Computed values

Task: estimate the r²SCAN result for ZnGa$_2$SnN$_4$ (space group #121) (temperature: 300).
Answer: r2SCAN-BTE phonon thermal conductivity at 300 K, maximised over all directions 76.48 W/(m K), average LTC at 300 K excluding isotope scattering, from r2SCAN Boltzmann transport calculations 88.14 W/(m K), four-phonon contribution to the total scattering rate of heat-carrying phonons at 300 K (BTE, r2SCAN) 4.6 %, mean free path above which phonons carry half of the heat at 300 K (Boltzmann transport, r²SCAN) 267.3 nm, lattice thermal conductivity along the a axis at 300 K from the Boltzmann transport equation with r2SCAN 76.48 W/(m K) and phonon thermal conductivity along b at 300 K from r²SCAN Boltzmann transport calculations 76.48 W/(m K)

Q: What does r²SCAN give for SiSeS (space group C2/m)?
A: The calculated minimum vertical gap between the valence and conduction bands is 3.01 eV.